Calculated properties

HSE06 gives TaMnIr$_{2}$ (I$\bar{4}$m2) (remark: not the ground state) a volume of 15 Å³ per atom.